Computed values

Rb3TaSe4 in I-43m / optB86b-vdW / hole mass (harmonic mean over directions) 1.268 m_e
SiP2O6F2 in P-3 / HSE06+D3 (remark: doubtful) / hole mass (harmonic mean over directions) 2.574 m_e
Cd3HgS4 in Amm2, +1.5% biaxial strain in the (010) plane / PBEsol / hole mass (harmonic mean over directions) 0.305 m_e / median energy of the optical transitions 4.636 eV / energy relative to the unstrained cell 2.673 meV/atom / mean in-plane stress, positive in tension 1.159 GPa
orthorhombic GeH3Cl in Cmc2_1, at 4 GPa / rVV10 (remark: doubtful) / hole mass (harmonic mean over directions) 0.959 m_e
tetragonal ordered Zr0.5Ti0.5GeO4 in I-4, -1.2% biaxial strain in the (001) plane / TM (remark: doubtful) / hole mass (harmonic mean over directions) 1.599 m_e
monoclinic YLaRb2O4 in P2/m, on the lattice of K2LaYO4 / r2SCAN / hole mass (harmonic mean over directions) 1.049 m_e / median energy of the optical transitions 9.851 eV
monoclinic ordered Sc0.25Ga0.5Al0.25N in Pm, +6.75% shear strain between [100] and [010] / PBEsol (remark: doubtful) / hole mass (harmonic mean over directions) 1.383 m_e
triclinic C6H12N2S4 in P-1, at 2 GPa / LDA (remark: doubtful: the gap is so narrow that the bands may be inverted) / hole mass (harmonic mean over directions) 1.705 m_e
orthorhombic CN6O in Pnma, +1.5% biaxial strain in the (001) plane / rev-vdW-DF2 (remark: doubtful) / hole mass (harmonic mean over directions) 3.404 m_e
trigonal Al3In3P2As4 in P3m1, -0.75% biaxial strain in the (0001) plane / r2SCAN / hole mass (harmonic mean over directions) 0.218 m_e / energy relative to the unstrained cell 1.331 meV/atom / mean in-plane stress, positive in tension -1.145 GPa
monoclinic ZrCdSi2O7 in C2, -4.5% uniaxial strain along [100], other dimensions held / r2SCAN / hole mass (harmonic mean over directions) 2.280 m_e / energy relative to the unstrained cell 23.69 meV/atom / uniaxial stress, positive in tension -13.75 GPa
monoclinic ordered Mg0.25Hg0.25Zn0.25Cd0.25S in Cm / PBEsol / hole mass (harmonic mean over directions) 0.294 m_e
monoclinic N in C2/c / LDA (remark: doubtful) / hole mass (harmonic mean over directions) 5.252 m_e
trigonal CdHgMgSe3 in P3m1 / r2SCAN / hole mass (harmonic mean over directions) 0.253 m_e
trigonal Nb2Ag2MgBaO8 in P-3 / TM (remark: doubtful) / hole mass (harmonic mean over directions) 3.341 m_e
orthorhombic ZnHgMgTe3 in Imm2, +1.8% shear strain between [010] and [001] / MS-B86bl / hole mass (harmonic mean over directions) 0.210 m_e
delafossite InAgO2 in R-3m, +2.25% shear strain between [1-100] and [11-20] / SCAN+rVV10 (remark: doubtful) / hole mass (harmonic mean over directions) 0.959 m_e
Cs2HfCl4Br2 in C2/m / PBEsol (remark: doubtful) / hole mass (harmonic mean over directions) 2.582 m_e
CsK2InBr4 in I4/mmm, at 4 GPa / LDA / hole mass (harmonic mean over directions) 0.327 m_e
SrY2Se4 in P2/m / PBEsol / hole mass (harmonic mean over directions) 0.460 m_e / shear modulus (Hill average) 27.49 GPa / Young's modulus (Hill average) 68.03 GPa / Poisson's ratio (Hill average) 0.237 / longitudinal speed of sound in a polycrystal 4.114 km/s
orthorhombic BiSr2CsO5 in Immm, on the lattice of RbSr2BiO5 / r2SCAN (remark: doubtful) / hole mass (harmonic mean over directions) 2.652 m_e
monoclinic B2SbAs in Cm, +3% uniaxial strain along [100], other dimensions held / GLLB-SC / hole mass (harmonic mean over directions) 0.278 m_e
LiZrNO in Pmmn / r2SCAN-L (remark: doubtful) / hole mass (harmonic mean over directions) 0.480 m_e
rhombohedral ordered Sc2Se1.5Te1.5 in R-3m, +1.5% biaxial strain in the (0001) plane / rev-vdW-DF2 / hole mass (harmonic mean over directions) 0.292 m_e / energy relative to the unstrained cell 3.436 meV/atom / mean in-plane stress, positive in tension 1.412 GPa